DFT results

## amorphous HfO₂ surface bearing 6.7 OH groups per nm², reaction O-H* + Hf(MeCp)2Me2 → O-Hf(MeCp)2Me* + CH4 (Hf(MeCp)2Me2 = dimethylbis(methylcyclopentadienyl)hafnium) at a full inhibitor layer of (dimethylamino)trimethylsilane (bound by SiMe3(NMe2) + H* → SiC3H9* + C2H7N; 2.5 per nm²), simulation cell cross-section 1.19 nm²
ωB97M-V//r²SCAN+rVV10 results
remark: not checked against measurements; a surface atom is drawn up, over an unknown barrier; one patch of a glass that a learned potential made
final-state energy with products adsorbed, relative to reactants at infinite separation: -1.10 eV
reaction energy from the separated reactants to the separated products: -0.85 eV

## polar Pca2₁ phase of HfO₂ with 12.5 cat.% Gd and 12.5 cat.% Nb, mechanically free, single Hf₂₄Gd₄Nb₄O₆₄ SQS, monodomain, long axis as 1, polarization as 3, sign of P taken from the fluorite reference
DFT-PBEsol results
remark: not checked against measurements
elastic stiffness C44: 82 GPa
elastic stiffness C55: 79 GPa
elastic stiffness C66: 119 GPa

## gaseous AlMe2(OSiH3), name: dimethyl(siloxo)aluminium
ωB97M-V//ωB97X-D3(BJ) results
remark: not checked against measurements
IP_vert: 9.93 eV
IP_ad: 9.19 eV
EA (adiabatic): 0.00 eV
first VDE of the corresponding monoanion: 0.88 eV

## stepped silicon (001)-(2×1) surface, rebonded SB edge structure, all other surface sites capped by H, reaction AsH2* + H* → AsH* + H2(g) (elimination from an adsorbed fragment; the group's H leaves with the other site's H) at two neighbouring rebonded atoms at a step's foot (Si-AsH2 and Si-H), periodic surface cell, 4.73 nm²
rev-vdW-DF2//r²SCAN+rVV10 results
remark: not checked against measurements
reaction energy to infinitely separated products (best site among those sampled): 1.02 eV

## La-doped HfO2/SiO2 on Si(001), O atom (bonded to 1 Si at 1.61 Å and 2 Hf at 2.10 to 2.55 Å; 1.0 Å into the amorphous HfO2 from the SiO2/HfO2 interface nearest the channel's upper face) in a stack
HSE06 ΔSCF results
remark: atoms' shifts narrowly missed their lab check; one small model of the interface; includes this model's interface dipole
O 1s binding energy shift with respect to the average peak position within the amorphous SiO₂ on the upper surface of the channel: -1.06 eV

## the aqueous cleavage of the Si-Ge bond of SiH(OH)2-GeH3 (a cluster model of SiGe) by OH⁻, 3 further explicit waters, etchant at 1 mol/L, associative path
DLPNO-CCSD(T)/CBS//B3LYP-D4 plus ωB97M-V/SMD solvation results
remark: this method missed its lab check; ωB97M-V's barriers for Ge and SiGe are far above those from measured etch rates
free energy of activation ΔG_act (25 °C, max. rise from reactants or any prior minimum): 49.4 kJ mol⁻¹
lg(k/s⁻¹) per bond from Eyring theory at 25 °C and c(etchant) = 1 mol/L: 4.1

## Mo on Hf's site in a stack of monoclinic HfO2(010) between Mo(110) electrodes, 2.2 Å from the outermost atomic plane of the electrode at interface 1, coordinated by 1 Mo and 5 O, 9.4×10¹³ cm⁻²
DFT-PBEsol results
remark: one site in one model; includes a wider rearrangement of the stack; not checked against measurements
formation energy at the electrode's Fermi level (against bcc Mo and hcp Hf): 3.56 eV

## gas-phase reaction Hf(CH3)2Cp2 + Si(NH2)4 → Hf(CH3)(NH2)Cp2 + Si(CH3)(NH2)3, second reactant: a molecular model of an amino group; surface modeled: silicon nitride
transition-state theory with Eckart tunneling on PBE0-D3(BJ)//ωB97X-D3(BJ) results
remark: not checked against measurements; another of the model's groups binds in the highest saddle, which may lie too low
log10 k_HPL at 100 °C (k in cm³/molecule/s): -30.2
log10 k_HPL at 200 °C (k in cm³/molecule/s): -27.4
log10 k_HPL at 300 °C (k in cm³/molecule/s): -25.6
log10 k_HPL at 400 °C (k in cm³/molecule/s): -24.3

## gaseous Si(OH)(OtBu), name: (tert-butoxo)(hydroxo)silicon
ωB97X-D3(BJ) results
zero-point energy correction: 3.854 eV

## the reaction CH2CCCH2CHC* + O* → CH2CCCHCHC* + OH* on Ir(211)
rev-vdW-DF2 results
length of the breaking C-H bond in the transition state: 1.39 Å
H–O distance in the transition state, forming bond: 1.25 Å
ν_imag of the transition state (magnitude, slab frozen): 1415 cm^-1
Q_ads^TS (Bader, net): -1.25 e
ΔZPE‡ (forward): -0.15 eV

## SrF₂(111) surface, reaction Sr* + F* + C2H6(g) → Sr(C2H5)* + HF(g) at a top Sr atom (originally bonded to 7 F), 1.29 nm^2 surface supercell
rev-vdW-DF2//r²SCAN+rVV10 results
remark: not checked against measurements
reaction energy of the ligand uptake step: 3.28 eV

## In DB (neighbors: 2 P, 1 O) near the Al₂O₃/InP(001) interface (In-terminated InP), 0.3 Å into the InP from interface 2, the lower cation-terminated (001) face of InP against Al2O3, Fermi level at the VBM of InP, against H2 molecules
HISS results
remark: one site in one model; the defect moves or rebonds away from this site; not checked against measurements
formation energy relative to the H-passivated site (q = +1): -1.40 eV

## the aqueous equilibrium C6H15NO3 ⇌ C6H14NO3⁻ + H⁺, ligand, in any protonation state: triethanolamine
ωB97M-V/SMD//B3LYP-D4 with no outer waters and a literature proton hydration energy results
remark: this method missed its lab check; the method's mean absolute error on like measurements is 3.0 log units
pK_a at 25 °C: 19.0
standard molar Gibbs energy of reaction at 25 °C: 108.3 kJ mol⁻¹

## the reaction 3 Rh(acac)(CO)2(g) + 4 SiH3N(CH3)2(g) → Rh3Si4(s) + 4 CH3NCH2(g) + 3 CH3CCH(g) + 3 CH2CO(g) + 6 CO(g) + 13/2 H2(g) + 3 H2O(g), acac: acetylacetonate
rev-vdW-DF2 results
remark: this method missed its lab check, putting depositions too far uphill
ΔE_elec of reaction: 13.70 eV
ΔrG at 200 °C, pi = 1 bar for every gas: -0.54 eV
ΔrG at 300 °C, pi = 1 bar for every gas: -3.15 eV
ΔrG at 400 °C, pi = 1 bar for every gas: -5.76 eV

## a-InGaZnO (In:Ga:Zn = 5:1:6), Zn atom (bonded to 4 O; 3.69 Å from the defect) at interstitial H (charge +1; as a hydroxyl; nearest metals Zn at 2.6 Å, Ga at 2.7 Å, Zn at 2.8 Å, Zn at 2.8 Å and In at 2.9 Å)
LAK on r²SCAN geometries results
remark: such values missed their lab check; a learned potential made the glass
nuclear quadrupole coupling constant C_Q of ⁶⁷Zn: 35.2 MHz

## the intermediate in the aqueous cleavage of the Si-O bond of Si(OH)2(O⁻)-OSiH3 (a cluster model of SiO2 in an alkali) by water, 3 further explicit waters, in pure water, associative path; at this point: adduct
B3LYP-D4/C-PCM results
Si-O bond distance (bond to the leaving group): 1.771 Å

## gas-phase dissociative electron attachment e⁻ + AsH2(NMe2) → AsH2⁻ + NMe2
ωB97M-V//ωB97X-D3(BJ) results
remark: not checked against measurements
thermochemical reaction threshold ΔE(0 K): 1.06 eV

## monoclinic gallium oxide, C_O, O site with 3 Ga ligands, mean bond length 1.87 Å, net spin moment 0 μB when the charge is 0 and 1 μB when it is -1
DD-r²SCAN + one-dimensional multiphonon theory with HSE06 coupling results
remark: one vibration describes it poorly; from an extrapolated curve; other routes probably dominate; such values missed their lab check badly, and real capture can be far faster
electron capture cross section by direct multiphonon emission at 300 K for the defect in charge state 0: 8.5e-23 cm²

## gas-phase reaction SiH2Cl2 → SiH2Cl + Cl
a collision-limit estimate on CCSD(T)//PBE0-D3(BJ) with Lindemann falloff results
remark: not checked against measurements
log10 of the upper-bound rate coefficient in s⁻¹ (300 °C, 100 Pa N₂ buffer gas): -26.3

## reaction Cu(dmap)2* → Cu(CH3N(CH3)CH2C(CH3)O)(dmap)* + H* on Al-terminated θ-CuAl2(001) precovered with 15.9 Al per nm², 1.83 nm² cell, dmap: 1-dimethylamino-2-propoxide
r²SCAN+rVV10//rev-vdW-DF2 results
remark: the same calculation in rev-vdW-DF2 missed its lab check on clean surfaces' barriers; an adsorbed state may be short-lived
reaction barrier measured from the adsorbed reactant: 1.64 eV

## an isolated pair of neutral F and Mg atoms, lowest electronic state found, spin-unrestricted
scalar-relativistic r²SCAN results
2M_S at R = 0.1 Å: 3
2M_S at R = 0.15 Å: 1
2M_S at R = 0.2 Å: 1
2M_S at R = 0.25 Å: 1
2M_S at R = 0.3 Å: 3
2M_S at R = 0.35 Å: 3

## O_i in a-In-Ga-O (In:Ga = 1:1), at a site where it rests at charge 0 as a peroxide ion, with O bonded to Ga at 1.95 Å, and O bonded to Ga at 1.92 Å, Ga at 1.96 Å
HISS results
remark: a learned potential made the glass; not checked against measurements, and a related check on crystals missed; a single hole may be bound too weakly; one site in one model
(0/-1) thermodynamic transition level below the conduction band edge: 1.26 eV
(-1/-2) thermodynamic transition level below the conduction band edge: 1.40 eV
(0/-1) thermodynamic transition level above the valence band edge: 2.46 eV
(-1/-2) thermodynamic transition level above the valence band edge: 2.32 eV

## O-vacancy defect in a-In-Ga-Zn-O of metal composition In:Ga:Zn = 2:3:1 (atomic), Fermi level at the conduction band edge, relative to ½O₂
DD-PBE0 results
remark: a learned potential made the glass; not checked against measurements
sample-to-sample σ of the lowest-site formation energy plus long-range migration barrier, q = +2: 0.19 eV

## gas-phase dissociative ionization e⁻ + SnMe3(OSiMe3) → SnMe3 + OSiMe3⁺ (rearranged) + 2 e⁻
PBE0-D3(BJ)//ωB97X-D3(BJ) results
remark: not checked against measurements
thermochemical reaction threshold ΔE(0 K): 10.21 eV

## gas-phase dissociative ionization e⁻ + InCl3(py) → InCl2(py)⁺ + Cl + 2 e⁻, py: pyridine
PBE0-D3(BJ)//ωB97X-D3(BJ) results
remark: not checked against measurements
thermochemical reaction threshold ΔE(0 K): 10.41 eV

## polar orthorhombic (Pca21) HfO2 with Ce on 6.25% of the cation sites, (001) film at -1% biaxial strain, one quasi-random Hf30Ce2O64 cell, uniform polarization reversal through the tetragonal structure
DFT-r2SCAN results
remark: not checked against measurements
ferroelectric switching energy barrier: 74.3 meV per formula unit
E_reversed − E_initial (dopants fixed in place): 3.2 meV per formula unit
½ΔP on switching, c-axis component: 52.8 μC/cm²

## thermal ALD of Rh on Rh(111) from Rh(acac)3, then chd, doses: 10 Pa for 2 s then 100 Pa for 10 s, with 5 s purges, acac: acetylacetonate, chd: 1,3-cyclohexadiene
a mean-field microkinetic model on rev-vdW-DF2 (worse than guessing on published processes) results
remark: this model missed its lab check; the model has no sink for the precursor's carbon, so any that stays limits growth; no growth of Rh, with solid C favoured; that may be false, as this functional puts deposition too far uphill
net per-cycle Rh growth at 100 °C: 0.00 atoms/nm²
net per-cycle Rh growth at 300 °C: 0.00 atoms/nm²
net per-cycle Rh growth at 400 °C: 0.00 atoms/nm²

## amorphous In-Ga-Zn oxide (In:Ga:Zn = 3:1:1), Zn atom (bonded to 4 O; 3.96 Å from the defect) at interstitial H (charge -1; as H on metal; nearest metals Zn at 1.6 Å, Zn at 1.7 Å, In at 2.6 Å, In at 2.7 Å and In at 3.5 Å)
DFT-r2SCAN results
remark: not checked against measurements; a learned potential made the glass; usually not the lowest form at this charge; includes a lasting rearrangement of the glass; without the cell's charged background, about 0.2 eV higher per unit of positive charge; with the core hole its sign may differ
initial-state Zn 1s core-level shift (CLS) from the mean Zn binding energy in the defect-free film: -0.07 eV
Zn 1s binding energy shift without final-state effects, relative to the same atom in the absence of the defect: -0.23 eV

## [Pb(H₂O)₆]²⁺ + C₂H₃N₃ ⇌ [Pb(C₂H₃N₃)(H₂O)₅]²⁺ + H₂O in water, ligand, in any protonation state: 1,2,4-triazole
ωB97M-V/C-PCM//B3LYP-D4 with no outer waters results
remark: the same calculation in ωB97M-V/SMD missed its lab check
binding constant expressed as log10 K at 25 °C: 2.5

## freestanding (001)-oriented tetragonal ZrO₂ (P42/nmc) thin film with a thickness of 4 cation layers, indexing cell 3.6 Å × 3.6 Å × 5.2 Å, H₂O uptake of 2 per 26 Å² per side
r²SCAN+rVV10 results
remark: not checked against measurements; the film left that phase as it relaxed, and what it became depends on the search
excess normal force per unit width per face along the 5.08 Å cell edge (positive in tension): -4.22 N/m
excess stress per surface transverse to the 5.08 Å cell edge (positive values tensile): -2.18 N/m
magnitude of the excess shear stress per face along the 5.08 Å cell edge: 0.01 N/m

## anatase-type TiO₂ doped with 1 Ti-site Ca and 2 O-site F per 16 formula units, lowest-energy config. found, stress = 0, SG P4̄m2, ideal anatase axes, a ≤ b
DFT-PBEsol results
remark: the same calculation in PBEsol on the r2SCAN+rVV10 structure missed its lab check
ε∞ along a: 6.17
clamped-ion permittivity along the b axis: 6.17
high-frequency relative permittivity parallel to the c axis: 5.84

## dissociative electron ionisation of isolated VO(NH₂)₃ (products: VO(NH₂)₂, NH₂⁺, 2 e⁻)
ωB97M-V//ωB97X-D3(BJ) results
remark: not checked against measurements; unsure, as CCSD(T) disagrees
thermochemical reaction threshold ΔE(0 K): 14.02 eV